First-principles data

Q: What does hybrid DFT (HSE06) give for MgCuAl [Imma, No. 74]?
A: The mean density of states in a window of roughly ±0.2 eV centred on EF is 0.194 states/eV per atom.

Q: What does DFT (LDA) give for SrNiSn3 [I4mm]?
A: The mean density of states in a window of roughly ±0.2 eV centred on EF is 0.328 states/eV per atom.